Simulation summary

With r2SCAN+rVV10, we obtain for the reaction Sn-O + NH3 → Sn-NH2 + H-O of one molecule with one Sn-O bond in ZnSnO3 in non-crystalline form (pristine network, typical Sn–O bond of 2.04 Å (attacked Sn: 6 O, leaving O: 2 Sn, 1 Zn at 127° and 128° to the bond)) (remark: a learned potential made the glass) a Bader charge of the attacked Sn of 2.52 e and a Bader charge of the leaving O of -1.26 e.
Calculations on Ca_Sn in rutile tin(IV) oxide (spin-3/2 center with charge +1, near-Cs symmetry) with HSE06 (remark: the ground state is unsure) yield a net spin on all the Ca atoms of -0.01 electrons, a net spin on all the O atoms of 3.06 electrons and a net spin on all the Sn atoms of -0.05 electrons.
With RPBE on r2SCAN+rVV10 geometries, we obtain for a shorted capacitor of polar (Pca21) HfO2 (001) between Mo(110) electrodes (8 cation planes thick, bcc Mo strained to fit the film, abrupt single-domain model, polarization counted from cubic fluorite, with 1/2 O removed and 1/2 N added for each outermost cation at its top interface, at the bottom electrode) (remark: the same calculation in r2SCAN+rVV10 missed its lab check; includes any change in the interface's bonding) a change in the electron barrier on polarization switching (pointing away from the electrode minus toward it) of -0.53 eV.
With HSE06, we obtain for Br_F in α-aluminium trifluoride (using elemental reference phases for the atomic chemical potentials) (remark: not checked against measurements) a formation energy with Fermi level in mid gap of 5.82 eV, a most stable charge with Fermi level in mid gap of 0.00 e, a formation energy with Fermi level at valence band top (charge +3) of 0.39 eV, a formation energy with Fermi level at valence band top (charge +2) of 0.59 eV, a formation energy with Fermi level at valence band top (charge +1) of 2.54 eV and a formation energy with Fermi level at valence band top (charge 0) of 5.82 eV.